According to HSE06 on r2SCAN geometries, a Ga atom (bonded to 4 O; 3.97 Å from the defect) at interstitial H (charge +1; as a hydroxyl; nearest metals Ga at 2.4 Å, Zn at 2.6 Å, Zn at 2.6 Å, Ga at 2.6 Å and Zn at 2.7 Å) in amorphous Ga-Zn-O with Ga:Zn = 1:1 (remark: such values missed their lab check; a learned potential made the glass) has a quadrupole interaction constant C_Q of the ⁷¹Ga nucleus of -6.4 MHz.

According to RPBE, an Al vacancy defect next to a N interstitial in LuAl$_3$ [Pm$\bar{3}$m] (remark: not checked against measurements) has a formation energy relative to the most stable N site in the extreme Al-rich limit, where a native defect has zero formation energy of 1.01 eV, a formation energy relative to the most stable N site in the extreme Lu-rich limit, where a native defect has zero formation energy of 0.00 eV and a defect formation energy relative to the lowest-energy N site, with chemical potentials halfway between their extremes of 0.39 eV.

According to r2SCAN+rVV10, the band of the rock of CH3 bonded to C (mixed with the rock of CH2 bonded to C and N; the 4th highest in wavenumber of 7 such; 3 modes per cell) at the reacting site after the step O-H* + Hf(NEt2)4 → O-Hf(NEt2)3* + HNEt2 on α-cristobalite SiO$_2$(101) surface with 4.9 single silanol groups per nm² (1.6 nm² supercell) (remark: the product may have lower forms) has a weight of the assigned motion in the band of 44 %.

At the HSE06 on r2SCAN geometries level, a Zn atom (bonded to 3 O; to 4 O without the defect; 3.00 Å from the defect) at an O vacancy (charge +2; the missing O was bonded to 2 In and 2 Zn; nearest metals Zn at 2.3 Å, Zn at 2.3 Å, In at 2.7 Å, In at 3.0 Å and Zn at 3.0 Å) in amorphous In-Zn-O with In:Zn = 1:2 (remark: such values missed their lab check; a learned potential made the glass) shows a zinc-67 quadrupolar coupling C_Q of 51.7 MHz.